Calculations on DB_In (back bonds to 2 P + 1 O) near the HfO₂/InP interface on the In-terminated (001) face of InP (depth 1.0 Å in InP from interface 2, between its lower cation-terminated (001) face and HfO₂) with HSE06 (remark: one site in one model; one charge is only metastable; the carrier is trapped on other atoms nearby; this method failed its lab check on Si and SiC) yield a transition level above valence band of InP (+1/-1) of 1.80 eV, a transition level below conduction band of InP (+1/-1) of -0.47 eV, a transition level above valence band of amorphous HfO2 (+1/-1) of 3.33 eV and a transition level below conduction band of amorphous HfO2 (+1/-1) of 2.22 eV.